Simulation summary

| Compound | Space group | Case | Theory | Calculated electronic band gap [eV] | measured |
|---|---|---|---|---|---|
| TiNbGe2 | Cmmm, #65 | sheared by +2.4% between the [010] and [001] axes | DFT (LDA) | 0.00 | - |
| B2S2Te | I41md | -2.4% uniaxial strain along [110] | DFT-HSE06 | 2.59 | - |
| VNbS4 | - | atomically thin sheet, biaxial strain ε_∥ = +2% | DFT (LDA) | 0.00 | - |
| indium monoarsenide (InAs) | - | (001) plane strained biaxially by -0.8% | DFT-PBE | 0.00 | unstrained InAs (sphalerite, F-43m): band gap = 0.36 eV (at Γ) |